Computed values

- alpha-Al2O3 (space group R-3c, No. 167), interstitial iridium (Ir_i), charge 0, spin 1/2, about C1 symmetry, nucleus: Al with 6 O at 1.85 to 1.97 Å, 4.11 Å from the atom with the most spin: r2SCAN on HSE06 geometries (remark: this charge is never the stable one) ²⁷Al quadrupolar coupling constant 1.81 MHz, site spin magnetisation (Voronoi-cell integration) 0.006 electrons
- wurtzite AlN (space group P63mc), Ca on Al's site next to Zr on Al's site, charge -1, spin 1/2, about Cs symmetry, nucleus: Al with 4 N at 1.89 to 1.90 Å, 5.29 Å from the atom with the most spin: PBEsol on HSE06 geometries ²⁷Al quadrupolar coupling constant 2.01 MHz, site spin magnetisation (Voronoi-cell integration) 0.003 electrons